[HSE] magnesium palladium silicide Mg3Pd20Si6 (Fm-3m, cubic): computed band gap = 0.00 eV